DFT results

Formula, Symmetry, Theory, Calculated largest energy gap near the Fermi level [eV], Calculated occupied-unoccupied gap [eV]
YAgHfS4, "Imma, #74", r²SCAN, 1.077, 1.077